Calculated properties

With r2SCAN on HSE06 geometries, we obtain for W_{Si} in zinc blende SiC (3C polytype, charge 0, spin 1, about Td symmetry, nucleus: Si with 4 C at 1.87 to 1.89 Å, 3.12 Å from the atom with the most spin, mean of 12 alike) a spin density integrated over the atom's Voronoi cell of 0.023 electrons.

Calculations on Zn on Si's site next to interstitial Ni in diamond cubic Si [Fd-3m] (charge 0, spin 1, about C3v symmetry, nucleus: Si with 4 Si at 2.36 Å, 5.99 Å from the atom with the most spin, mean of 6 alike) with PBEsol on HSE06 geometries (remark: the ground state is unsure) yield a spin density integrated over the atom's Voronoi cell of 0.025 electrons.

Calculations on F_{O}-Sr_{Hf} in monoclinic HfO₂ (charge 0, spin 1/2, on the O site with 3 Hf at a mean 2.08 Å, about C1 symmetry, nucleus: F with 2 Hf at 2.07 to 2.20 Å and 1 Sr at 2.30 Å, part of the defect, 3.09 Å from the atom with the most spin) with r2SCAN on HSE06 geometries (remark: this charge is never the stable one) yield a spin density integrated over the atom's Voronoi cell of 0.000 electrons.

Calculations on Si on B's site next to a vacancy of N in h-BN [P63/mmc] (at the measured lattice, charge -1, spin 1/2, about C2 symmetry, nucleus: Si with 2 N at 1.85 to 1.86 Å and 2 B at 1.96 to 1.97 Å, part of the defect and with the most spin) with HSE06 yield a spin density integrated over the atom's Voronoi cell of 0.377 electrons, a s-projected spin magnetization within the atom's PAW sphere of 0.006 electrons, an atomic p spin population ρp (PAW sphere) of 0.142 electrons and an atomic d spin population ρd (PAW sphere) of 0.022 electrons.

With DD-PBE0 on HSE06 geometries, we obtain for F_{O}-Si_{La} in A-La₂O₃ (charge +1, spin 1/2, on the O site with 6 La at a mean 2.73 Å, about C1 symmetry, nucleus: La with 7 O at 2.32 to 2.88 Å, 3.76 Å from the atom with the most spin) (remark: this charge is never the stable one; the cell is far too small for this state) a spin density integrated over the atom's Voronoi cell of 0.114 electrons.

With HSE06, we obtain for Rh on Al's site in alpha-Al2O3 [R-3c] (charge +2, spin 1, about C1 symmetry, nucleus: Rh with 6 O at 1.84 to 1.98 Å, part of the defect and with the most spin) a spin density integrated over the atom's Voronoi cell of 1.144 electrons, a s-projected spin magnetization within the atom's PAW sphere of 0.004 electrons, an atomic p spin population ρp (PAW sphere) of 0.003 electrons and an atomic d spin population ρd (PAW sphere) of 1.137 electrons.

Calculations on C_{Si}-Ti_{Si} in beta-Si₃N₄ (charge -1, spin 1/2, about Cs symmetry, nucleus: Si with 4 N at 1.67 to 1.75 Å, 3.01 Å from the atom with the most spin, mean of 2 alike) with r2SCAN on HSE06 geometries yield a spin density integrated over the atom's Voronoi cell of 0.006 electrons.

With PBEsol on HSE06 geometries, we obtain for V_{Ga}-Hᵢ in zinc blende GaP (charge -1, spin 1/2, about Cs symmetry, nucleus: Ga with 4 P at 2.35 to 2.38 Å, 2.35 Å from the atom with the most spin, mean of 2 alike) a spin density integrated over the atom's Voronoi cell of 0.013 electrons.

With r2SCAN on HSE06 geometries, we obtain for F_{O}-Ga_{Sn} in tetragonal rutile SnO₂ (charge +1, spin 1/2, about Cs symmetry, nucleus: Sn with 6 O at 2.05 to 2.10 Å, 4.71 Å from the atom with the most spin, mean of 2 alike) a spin density integrated over the atom's Voronoi cell of 0.000 electrons.

Calculations on Se_{N} in wurtzite AlN (charge 0, spin 1/2, about Cs symmetry, nucleus: Se with 4 Al at 2.28 to 2.36 Å, part of the defect, 2.36 Å from the atom with the most spin) with r2SCAN on HSE06 geometries yield a spin density integrated over the atom's Voronoi cell of 0.000 electrons.

With DD-PBE0 on HSE06 geometries, we obtain for Al_{Zr}-Si_{Zr} in monoclinic ZrO₂ [P2₁/c] (charge 0, spin 1/2, about C1 symmetry, nucleus: Si with 4 O at 1.64 to 1.66 Å, part of the defect, 2.89 Å from the atom with the most spin) (remark: a lower, rearranged state exists) a spin density integrated over the atom's Voronoi cell of -0.005 electrons.

With PBEsol on HSE06 geometries, we obtain for Sn_{Y} in cubic Y₂O₃ [Ia3̄] (charge -2, spin 1/2, on the Y site with 6 O at a mean 2.28 Å, about C3 symmetry, nucleus: Y with 6 O at 2.21 to 2.36 Å, 3.56 Å from the atom with the most spin, mean of 3 alike) (remark: this charge is never the stable one) a spin density integrated over the atom's Voronoi cell of 0.066 electrons.

With r2SCAN on HSE06 geometries, we obtain for Au_{Ti} in antiferrodistortive SrTiO₃ (charge 0, spin 1/2, about C1 symmetry, nucleus: Ti with 6 O at 1.83 to 2.02 Å, 3.95 Å from the atom with the most spin) (remark: this charge is never the stable one; some of the distortion may be the host's own) a spin density integrated over the atom's Voronoi cell of 0.034 electrons.

With HSE06, we obtain for Bi_{Si} in sinoite (Si₂N₂O) (charge -2, spin 1/2, about C1 symmetry, nucleus: Bi with 1 O at 2.08 Å and 1 N at 2.24 Å, part of the defect and with the most spin) (remark: this charge is never the stable one) a spin density integrated over the atom's Voronoi cell of 0.546 electrons, a s-projected spin magnetization within the atom's PAW sphere of 0.001 electrons, an atomic p spin population ρp (PAW sphere) of 0.382 electrons and an atomic d spin population ρd (PAW sphere) of 0.008 electrons.

Calculations on La_{Zr}-Y_{Zr} in zircon-type ZrSiO₄ (charge 0, spin 1, about C1 symmetry, nucleus: La with 8 O at 2.30 to 2.48 Å, part of the defect, 4.85 Å from the atom with the most spin) with HSE06 (remark: the defect's images may have set the spin's place) yield a spin density integrated over the atom's Voronoi cell of 0.015 electrons, a s-projected spin magnetization within the atom's PAW sphere of 0.002 electrons, an atomic p spin population ρp (PAW sphere) of 0.016 electrons, an atomic d spin population ρd (PAW sphere) of -0.003 electrons and a Nf↑ − Nf↓ in the atom's PAW sphere of 0.001 electrons.

With DD-PBE0 on HSE06 geometries, we obtain for Hf_{C} in cubic diamond (C) (charge +1, spin 1/2, about Cs symmetry, nucleus: Hf with 12 C at 1.89 to 2.66 Å, part of the defect, 1.89 Å from the atom with the most spin) a spin density integrated over the atom's Voronoi cell of 0.135 electrons.

Calculations on Ag_{Si} in zinc blende SiGe (an ordered alloy, charge -1, spin 1, about C3v symmetry, nucleus: Ag with 4 Ge at 2.44 to 2.51 Å, part of the defect and with the most spin) with r2SCAN on HSE06 geometries (remark: the ground state is unsure) yield a spin density integrated over the atom's Voronoi cell of 0.277 electrons.

Calculations on Sc_{Hf} in hafnon (HfSiO₄) (charge 0, spin 1/2, about C1 symmetry, nucleus: O with 1 Si at 1.63 Å, 1 Sc at 2.17 Å and 1 Hf at 2.20 Å, 2.62 Å from the atom with the most spin) with r2SCAN on HSE06 geometries (remark: a lower, rearranged state exists) yield a spin density integrated over the atom's Voronoi cell of 0.019 electrons.

With DD-PBE0 on HSE06 geometries, we obtain for O_{As}-Te_{As} in zinc blende GaAs [F4̄3m] (charge +1, spin 1/2, about C1 symmetry, nucleus: Te with 4 Ga at 2.67 to 2.74 Å, part of the defect, 4.58 Å from the atom with the most spin) (remark: this charge is never the stable one) a spin density integrated over the atom's Voronoi cell of 0.011 electrons.

With HSE06, we obtain for C_{Ge}-V_{Ge} in diamond-cubic Ge (at the measured lattice, charge -3, spin 1/2, about Cs symmetry, nucleus: Ge with 4 Ge at 2.45 Å, 6.43 Å from the atom with the most spin, mean of 3 alike) a spin density integrated over the atom's Voronoi cell of 0.008 electrons, a s-projected spin magnetization within the atom's PAW sphere of 0.001 electrons and an atomic p spin population ρp (PAW sphere) of 0.005 electrons.

With r2SCAN on HSE06 geometries, we obtain for W on Hf's site next to interstitial O in HfZrO4 [Pc] (polar orthorhombic phase, Hf and Zr in alternate (001) planes, charge +1, spin 1/2, about C1 symmetry, nucleus: O with 1 W at 1.91 Å, 1 O at 1.97 Å, 1 Hf at 2.18 Å and 1 Zr at 2.46 Å, part of the defect, 1.97 Å from the atom with the most spin) (remark: this charge is never the stable one) a spin density integrated over the atom's Voronoi cell of 0.359 electrons.

With HSE06, we obtain for Hf_{In}-V_{In} in bixbyite In₂O₃ [Ia3̄] (charge -1, spin 1/2, on the In site with 6 O at a mean 2.18 Å and the In site with 6 O at a mean 2.19 Å, about C1 symmetry, nucleus: In with 6 O at 2.10 to 2.27 Å, 2.22 Å from the atom with the most spin) (remark: this charge is never the stable one) a spin density integrated over the atom's Voronoi cell of -0.006 electrons, a s-projected spin magnetization within the atom's PAW sphere of -0.003 electrons, an atomic p spin population ρp (PAW sphere) of -0.006 electrons and an atomic d spin population ρd (PAW sphere) of -0.001 electrons.

Calculations on Cd on Ga's site next to Mn on Ga's site in wurtzite GaN [P63mc] (charge +1, spin 1, about Cs symmetry, nucleus: Mn with 4 N at 1.74 to 1.83 Å, part of the defect and with the most spin) with PBEsol on HSE06 geometries yield a spin density integrated over the atom's Voronoi cell of 1.758 electrons.

With DD-PBE0 on HSE06 geometries, we obtain for Cr_{Ge} in rutile GeO₂ [P4₂/mnm] (charge -1, spin 3/2, about D2h symmetry, nucleus: Cr with 6 O at 1.94 to 1.97 Å, part of the defect and with the most spin) a spin density integrated over the atom's Voronoi cell of 2.811 electrons.

Calculations on Ag_{Zn}-V_{Zn} in wurtzite ZnO (charge -2, spin 1/2, about Cs symmetry, nucleus: Ag with 4 O at 1.97 to 2.39 Å, part of the defect and with the most spin) with DD-PBE0 on HSE06 geometries yield a spin density integrated over the atom's Voronoi cell of 0.449 electrons.

With HSE06, we obtain for Ga_{Si}-Ge_{Si} in alpha-quartz SiO₂ [P3₂21] (charge +1, spin 1, about C1 symmetry, nucleus: Si with 4 O at 1.58 to 1.70 Å, 3.57 Å from the atom with the most spin) a spin density integrated over the atom's Voronoi cell of -0.017 electrons, a s-projected spin magnetization within the atom's PAW sphere of -0.004 electrons, an atomic p spin population ρp (PAW sphere) of -0.011 electrons and an atomic d spin population ρd (PAW sphere) of -0.006 electrons.